DFT results

According to OFR2, Mo2 Pt2 Ta1 Ti3 (I4mm) (remark: doubtful: it includes the strain energy of another functional's geometry) has a mixing enthalpy with respect to P4/mmm Ti<sub>2</sub>MoPt and P4/mmm Ta<sub>2</sub>MoPt of -17.06 meV atom⁻¹.